Simulation summary

1. RbLiGaI3 [No. 11]: r²SCAN+rVV10 electrons per atom (filled shells, Rb 4p) 6.0, band centre from the valence band top (filled shells, Rb 4p) -10.71 eV, electrons per atom (filled shells, Ga 4s) 2.0, band centre from the valence band top (filled shells, Ga 4s) -3.23 eV, electrons per atom (filled shells, Ga 4p) 1.1, electrons per atom (filled shells, I 5p) 5.5
2. NiRuRh2 [No. 139]: HSE06 theoretical band gap 0.00 eV
3. Ba(PF6)F [P-1]: r²SCAN shifted to the HSE06 gap onset of direct absorption at 1 per μm 9.27 eV, theoretical onset above band gap 0.59 eV, onset of direct absorption at 10 per μm 10.82 eV, direct absorption at 589 nm 0.00 per μm, efficiency of an ideal solar cell 0.5 μm thick by direct absorption 0.0 %
4. Sc2Rh5AgB2 [No. 127]: r2SCAN resistivity times mean free path along worst axis 40.1 ×10⁻¹⁶ Ω m²
5. Bi2FeO6 [No. 136]: r²SCAN+U log moment slope with log volume 0.14, hydrostatic bulk modulus 154 GPa
6. Cu3Ga [I4/mmm]: r2SCAN mean Bader charge (Cu) -0.08 e, mean Bader charge (Ga) 0.25 e
7. tetragonal Nd2MoO6 [No. 142]: r2SCAN nearest neighbours (Mo–O) 1.78 Å, nearest neighbours (Nd–O) 2.33 Å
8. TmCo4B [No. 191]: r2SCAN site moments without 4f moments (B) -0.07 μB
9. Cs3NdAc2Te6 [No. 12]: r²SCAN+rVV10 electron mass (along b) 0.45 m_e, electron mass (at 4° from a) 0.46 m_e, electron mass (at 4° from the normal to the ab plane) 0.63 m_e
10. Ca2GeTe3 [No. 71]: r²SCAN+rVV10 quadrupole coupling size (Ge) 2.39 MHz, highest NQR line (Ge) 0.370 MHz
11. La4GaSiN [No. 63]: r2SCAN mean Bader charge (La) 1.41 e, mean Bader charge (Ga) -1.83 e, mean Bader charge (Si) -2.02 e, mean Bader charge (N) -1.79 e
12. AlB12C2 [No. 8]: r2SCAN elastic constant (C11) 498 GPa, elastic constant (C12) 55.7 GPa, elastic constant (C13) 93.4 GPa, elastic constant (C22) 574 GPa, elastic constant (C23) 99.9 GPa, elastic constant (C33) 534 GPa
13. K3Ce3PuS8 [R-3m]: r²SCAN+rVV10 nearest neighbours (Pu–S) 2.77 Å, nearest neighbours (Ce–S) 2.83 Å, nearest neighbours (K–S) 3.20 Å
14. C23H30O9 [P1]: r²SCAN+rVV10 electron density of states mass 15 m_e, effective density of conduction states at 300 K 1.5e+21 per cm³, distance to the next conduction band 0.63 eV, hole mass 27 m_e, hole density of states mass 13 m_e, effective density of valence states at 300 K 1.2e+21 per cm³
15. Li2ErTmS4 [P2/m]: r2SCAN nearest neighbours (Tm–S) 2.69 Å, nearest neighbours (Er–S) 2.70 Å, nearest neighbours (Li–S) 2.71 Å
16. CaZrTaIr2 [No. 119]: r2SCAN absorption of a small sphere in water (400 to 700 nm) 14 μm²/μm³, absorption of a small sphere in water (700 to 1350 nm) 7.8 μm²/μm³